DFT results

crystal	symmetry	case	method	remark	result
Rh6Mn2B	Fm-3m, No. 225	(111) facet, 8.9 Å slab	GGA-PBEsol	-	surface energy 2.34 J/m2
CsCl-type InPd	-	Pt dopant on an In site, 1 out of 16	r²SCAN	doubtful	substitution energy E_sub 0.54 eV
Al3PAs2	Imm2, No. 44	-	r²SCAN	-	theoretical largest spacing between adjacent energy levels near the Fermi level 1.775 eV; theoretical energy separation between the highest filled and lowest empty states 1.775 eV
CrMoCN	P3m1	(11-20) surface, 5.6 Å film	MACE-MPA-0 (machine-learned potential)	-	surface energy 2.20 J/m2
Al2GaAsSb2	I-4m2, No. 119	(100) facet, 4.2 Å slab	HSE06	-	theoretical E_g 1.90 eV
Al3Fe2	I4/mmm, No. 139	(001) facet, 14.2 Å slab	LDA	-	work function Φ 3.39 eV
Ga6Te5Se	-	Hg dopant on a Ga site (site 2 of 6) in a sheet, 1 out of 18	HSE06	doubtful: it includes the strain energy of another functional's geometry	substitution energy E_sub 1.32 eV
WSTe	Pm	sheet, 2 layers	optB88-vdW	-	electron affinity (EA) 3.97 eV
Hg2Ca	P6/mmm, No. 191	-	r²SCAN	-	D(E) averaged from about 0.2 eV below to about 0.2 eV above E_F 0.440 states/eV per atom; Fermi velocity averaged over the Fermi surface 6.389 10⁵ m/s
zinc blende GaAs	-	Te dopant on a Ga site, 1 out of 27	HSE06	doubtful: it includes the strain energy of another functional's geometry	substitution energy E_sub 3.99 eV
InIr2W	P4/mmm, No. 123	-	HSE06	-	D(E) averaged from about 0.2 eV below to about 0.2 eV above E_F 0.361 states/eV per atom; Fermi velocity averaged over the Fermi surface 8.280 10⁵ m/s
Mn2NbZr	P4/mmm, No. 123	(110) facet, 6.5 Å slab	GGA-PBEsol	-	average nearest-neighbor distance 2.590 Å; extent of the slab's atomic coordinates along the surface normal 4.768 Å; minimum atomic pair distance r_min 2.497 Å
Li3PO4	I-42m, No. 121	-	LDA	-	incompressibility 83 GPa
Co3ZrHf2	P4/mmm, No. 123	-	GGA-PBEsol	without LO-TO splitting	maximum zone-center phonon frequency (no LO-TO splitting) 193 1/cm
Ru4Ir	R-3m	-	HSE06	doubtful: it includes the strain energy of another functional's geometry	formation energy per atom 0.09 eV atom⁻¹
Cu3SbS4	Pmn21	As substituting for Sb, 1 in 4	HSE06	-	D(E) averaged from about 0.4 eV below to about 0.4 eV above E_F 0.018 states/eV per atom
Ni5Ru	Pmmn, No. 59	(001) facet, 10.0 Å slab	HSE06	-	work function Φ 4.04 eV
AlWC2	P3m1, No. 156	N dopant on a C site (next to 1 Al and 3 W), 1 out of 18	r²SCAN	-	substitution energy E_sub -1.32 eV
Ag2Pd9Fe	P4/mmm, No. 123	-	GGA-PBEsol	-	D(E) averaged from about 0.4 eV below to about 0.4 eV above E_F 0.961 states/eV per atom; DOS spin polarization near E_F -19.05 %; largest on-site spin moment 3.318 μB
Os2ErSi2	I4/mmm, No. 139	-	SCAN+rVV10	-	total magnetic moment per atom 0.63 μB per atom
PtNbSi2	P4/nmm, No. 129	-	r²SCAN	-	volume 15.3 A^3/atom
AmI2	P21/c, No. 14	(001) facet, 15.2 Å slab	GGA-PBEsol	-	total magnetic moment per atom 2.33 μB per atom
GaZr2C	R3m, No. 160	(11-20) facet, 4.9 Å slab	HISS	-	work function Φ 3.24 eV
Cu4Pt5Pd	P2/m, No. 10	-	r²SCAN	-	D(E) averaged from about 0.4 eV below to about 0.4 eV above E_F 0.752 states/eV per atom